First-principles data

[r2SCAN, for the best-conducting or the mean polarisation] B2 nickel monosilicide (Pm-3m, #221) (remark: above a zero of ε1 at 0.87 eV that is too damped to count): energy of the lowest-lying plasmon mode for the most conducting or the mean polarization = 21.81 eV
[r2SCAN+rVV10] hexagonal Th5CoSb3 (P63/mcm, #193), (11-20) surface plane: E_surf = 1.16 J/m2